Calculated properties

[r2SCAN] L12 Mn₃Rh (110) surface, terminated by MnRh over 2 Mn and, on the other side, terminated by 2 Mn over MnRh: mean surface energy = 1.98 J/m², mean tensile surface stress averaged over directions = 1.1 N/m